Computed values

We ran r2SCAN-L on W3VCN (No. 44) ((010) plane strained biaxially by +3%) and found that its density of electronic states g(E) within roughly 0.2 eV on either side of the Fermi level is 0.430 states/eV per atom.